DFT results

Within r2SCAN+rVV10, LuAuTe₂ (Pna2₁, #33) is found to have a volumetric mass density of 9.11 g/cm^3, a ΔE vs. competing phases of 37 meV atom⁻¹ and an E_coh of 4.30 eV per atom.

Within HSE, AcPoCl (Pnma) is found to have a calculated smallest direct gap of 1.77 eV.

Cd₂Mn₃O₈ (C2/m, #12) was studied in GGA-PBEsol, where its E_form equals -1.58 eV per atom.

CaAgBi (P6₃mc, #186) was studied in GGA-PBE, where its calculated bandgap equals 0.00 eV.

Within r2SCAN+rVV10, TlIn(CN₂)₂ (I-42d, #122) is found to have a gravimetric O₂ uptake in the first step of 6.0 %.

Within GGA-PBE, rock-salt HgSe (Fm-3m) is found to have a magnetic moment of 0.00 Bohr magnetons per atom.

MgMn₂Ni₄Al (P4/mmm, #123) was studied in r²SCAN, where its magnetic moment equals 1.25 Bohr magnetons per atom.

Within r²SCAN, antiperovskite Ca₃GeN is found to have a magnetic moment of 0.11 Bohr magnetons per atom.

Within r²SCAN, LiHgVO4 (I212121) is found to have a volume per atom of 12.9 Å3/atom.

LiMnFeO3 (C2221) was studied in r2SCAN+U, where its maximum local magnetic moment equals 3.95 μ_B, its net magnetization equals 0.00 T and its energetic preference for ferromagnetism over the lowest-lying alternative ordering equals -250 meV per magnetic atom.

Within r²SCAN, RbBaGdH₆ (P-62c, #190) is found to have a magnetic moment of 0.00 Bohr magnetons per atom.

Gd3FeO6 (Cmc21) was studied in r2SCAN+U, where its volume per atom equals 13.9 Å3/atom.

PbIBr (Pnma) was studied in rev-vdW-DF2, where its calculated bandgap equals 2.37 eV.

Within r²SCAN, RbAuSe (Cmcm, #63) is found to have a magnetic moment of 0.00 Bohr magnetons per atom.

Within r2SCAN+rVV10, SCl₂ (P2₁, #4) is found to have a magnetic moment of 0.00 Bohr magnetons per atom.

Within r²SCAN, Li₃Ni₅Si₂ (R-3m, #166) is found to have an E_form of -0.37 eV per atom.